LDA on r2SCAN+rVV10 geometries gives a slab model of the orthorhombic Pca21 Hf0.5Zr0.5O2 (100) surface (free-standing, 6 cation layers) (polarization along c, layer-ordered Hf/Zr, 1×2 surface cell, clean faces, 1 Ba on Hf sites and 1 O vacancy per 51 Å², dopants in the second cation layer on the side whose vacuum level was lower in the undoped film) (remark: the same calculation in r2SCAN+rVV10 missed its lab check; includes a lasting rearrangement of the host) a segregation energy from the film's middle (negative if favorable) of -0.922 eV per Ba.